InAlO3 (R3c), (11-20) surface, 7.7 Å film by r²SCAN+D3(BJ)-ATM => theoretical minimum direct band gap 2.449 eV
AgVO3 (P1), Zn substituting for Ag (site 2 of 4), 1 in 8 by HSE06 => theoretical energy separation between the highest filled and lowest empty states 1.889 eV, net spin magnetisation per cell 1 μB, largest on-site spin moment 0.957 μB
Rb2MoO2S2 (C2/c), (001) surface, 4.2 Å film by LDA => electron affinity χ 3.05 eV
NiBa4 (Fdd2), neutral missing nickel atom, 30-atom cell, Ni-rich by PBEsol => ΔE_f -0.04 eV
Sn3TaS2Se6 (P2/m), sheet, 2 layers by rVV10 => cleavage energy E_cl 0.38 J/m^2
ZnIrSr2 (R3m) by GAM => electronic DOS in a window of about ±0.4 eV centered on the Fermi energy 0.592 states/eV per atom
Ta2Mo2Se5Te3 (P3m1), I substituting for Te (site 1 of 3), 1 in 9 by r²SCAN+rVV10 => electronic DOS in a window of about ±0.4 eV centered on the Fermi energy 0.298 states/eV per atom, largest on-site spin moment 0.432 μB
Cu4Nb5Si4 (I4/m), gold-for-copper substitution, 25% Au by BEEF-vdW => electronic DOS in a window of about ±0.4 eV centered on the Fermi energy 0.358 states/eV per atom
Ti3ZnCN (P-3m1), neutral C vacancy, 48-atom cell, from the pure elements by r2SCAN => ΔE_f 2.65 eV
SnPbSSe (11-20) surface (R3m), 10.5 Å film by MS1 (remark: doubtful: the cells may differ in a second way, such as a distortion that only some of them made, so their differences needn't come from the stated change) => ionization energy 4.45 eV
Al5CuRh4 (110) surface (P4/mmm), 8.4 Å film by r²SCAN+SOC => electronic DOS in a window of about ±0.2 eV centered on the Fermi energy 0.417 states/eV per atom
MgCa2Se3 (100) surface (Immm), 8.1 Å film by HSE06 => electron affinity χ 2.89 eV
HfO2 (P4_2/nmc), vanadium-for-hafnium substitution, 1 in 16 by r²SCAN+D3(BJ)-ATM (remark: doubtful) => theoretical largest E_g near the Fermi energy 2.105 eV; vs expt.: undoped HfO2 (phase not stated): band gap = 5.65 eV (300 K)
CdPb4S3Te2 (C2/m) by SevenNet-0 (machine-learned potential) => atomic volume 28.6 Å³ per atom
Sn6CuAu2Ni3 (11-20) surface (P-31m), 10.6 Å film by r2SCAN => γ_surf 0.98 J/m^2
Ni2PtCo3 (11-20) surface (P3m1), 3.8 Å film by r2SCAN => electronic DOS in a window of about ±0.2 eV centered on the Fermi energy 0.878 states/eV per atom, spin polarisation near the Fermi level -62.81 %, largest on-site spin moment 2.175 μB